otherwise H-covered Si(001)-2×1, reaction GeCl4(g) → GeCl3* + Cl* (dissociative adsorption) at the two atoms of one dimer (bare Si and bare Si), 2.36 nm² cell
functional: HSE06-D3(BJ)//r2SCAN+rVV10 with a ωB97M-V cluster correction
remark: not checked against measurements
adsorption energy before reaction (negative if bound): -0.55 eV
reaction energy from separated reactants to product: -3.48 eV

Cl-passivated Si(001)-(2×1), reaction H(g) + Cl* → HCl(g) (abstraction by a radical) at a surface Ge atom next to Si, slab model with a 2.36 nm² lateral cell
functional: HSE06-D3(BJ)//r2SCAN+rVV10 with a ωB97M-V cluster correction
remark: not checked against measurements
adsorption energy before reaction (negative if bound): 0.01 eV
reaction energy ΔE, separated reactants → separated products: -0.90 eV
energy of the adsorbed products relative to the separated reactants, before desorption: -1.04 eV
energy required to desorb the gaseous product: 0.14 eV

α-cristobalite SiO2(101) surface with a single-silanol density of 4.9 nm⁻², reaction O-Mo(NtBu)2(NMe2)* + H2O → O-Mo(NtBu)2(OH)* + HNMe2 (co-reactant's ligand exchange; following O-H* + Mo(NtBu)2(NMe2)2 → O-Mo(NtBu)2(NMe2)* + HNMe2; the grafted Mo is bonded to one O of the surface), slab model with a 1.63 nm² lateral cell
functional: rev-vdW-DF2//r2SCAN+rVV10
remark: not checked against measurements
adsorption energy before reaction (negative if bound): -0.69 eV
reaction energy ΔE, separated reactants → separated products: 0.12 eV
energy change from the separated reactants to the separated products, at the energetically preferred site found: 0.02 eV
energy of the adsorbed products relative to the separated reactants, before desorption: -0.65 eV
energy required to desorb the gaseous product: 0.77 eV

clean GaAs(001)-β2(2×4), reaction Zn(CH3)2(g) → ZnCH3* + CH3* (dissociative adsorption) at the two atoms of one dimer (bare As and bare As), dimer in the top layer, surface cell of 2.55 nm²
functional: HSE06-D3(BJ)//r2SCAN+rVV10
remark: not checked against measurements
adsorption energy before reaction (negative if bound): -0.57 eV
reaction energy from separated reactants to product: -0.91 eV